{"compound": "Si(100)-(2×1) slab fully H-capped at the dimers, one H per dimer atom", "system": "etch step (*Si)2(*SiH)GeF + HF(g) + H2O(g) → (*Si)(*SiH)GeF2 + *SiH + H2O(g) (HF breaking the Ge-Si back bond, with H2O as the proton's relay; Ge in place of the reacting Si atom), 1.18 nm² slab cell", "method": "r²SCAN+rVV10", "length of the newly formed Ge-F bond in the product [Å]": 1.74, "length of the newly formed Si-H bond in the product [Å]": 1.49}
{"compound": "Ge(100)-(2×1), with one H on each dimer atom", "system": "etch step (*Ge)2(*GeH)GeH + HF(g) → (*Ge)2GeHF + *GeH2 (HF breaking the Ge-Ge dimer bond), 1.28 nm² cell", "method": "r²SCAN+rVV10", "length of the newly formed Ge–F bond in the product [Å]": 1.77, "length of the newly formed Ge–H bond in the product [Å]": 1.53}
{"compound": "Si0.5Ge0.5(100)-(2×1) with one F per dimer atom", "system": "etch step (*Ge)GeF3 + F2(g) → *GeF + GeF4(g) (F2 breaking the last Ge-Ge back bond; once the site has reacted with 2 F2), 1.22 nm² slab cell", "method": "r²SCAN+rVV10", "remark": "one random arrangement of the alloy", "length of the newly formed Ge-F bond in the product [Å]": 1.76}
{"compound": "β-Si3N4(0001) (NH2: 6.0 nm⁻², NH: 6.0 nm⁻²)", "system": "etch step (*N)2GeF2 + HF(g) + H2O(g) → (*N)GeF3···*NH + H2O(g) (HF adding across the Ge-N back bond, with H2O as the proton's relay; once the site has reacted with 1 HF; Ge in place of the reacting Si atom; the site also has a dative bond to *NH2), A_cell = 1.50 nm²", "method": "r²SCAN+rVV10", "length of the newly formed Ge–F bond in the product [Å]": 1.88, "length of the newly formed N–H bond in the product [Å]": 1.03}
{"compound": "α-cristobalite SiO2(101) surface with 4.9 single silanols/nm²", "system": "etch step (*O)2GeF2 + HF(g) → (*O)GeF3 + *OH (HF breaking the Ge-O back bond; once the site has reacted with 1 HF; Ge in place of the reacting Si atom), A_cell = 1.63 nm²", "method": "r²SCAN+rVV10", "length of the newly formed Ge–F bond in the product [Å]": 1.74, "length of the newly formed O–H bond in the product [Å]": 0.97}